Computed values

PBEsol gives a (11-20)-oriented ordered Mg0.25Cd0.5Zn0.25S surface (P3m1) (10.0 Å thick layer) an electron affinity (EA) of 3.95 eV. PBE+D3(BJ) predicts that a 2D sheet of ordered Hf0.5Zr0.5S2 (C2/m) (1-layer-thick film) has an electron affinity (EA) of 5.24 eV. LDA predicts that a sheet of BN (P-6m2) (2 layers) (remark: doubtful) has an electron affinity (EA) of 1.81 eV. As measured, BN (cubic, F-43m) has an electron affinity of -0.3 eV. PBE predicts that a (11-20)-oriented NaInS2 surface (R-3m) (7.6 Å thick layer) has an electron affinity (EA) of 3.44 eV.